Calculated properties

Ag10Au2AlSn3 intermetallic in #25, far pair | HSE06 hybrid DFT (remark: doubtful) | electronic density of states near the Fermi level (within about 0.4 eV) 0.232 states/eV per atom
Au3Ag7In2 intermetallic in #10, Sn_{In} center, 1 in 4 | r²SCAN-L | electronic density of states near the Fermi level (within about 0.4 eV) 0.316 states/eV per atom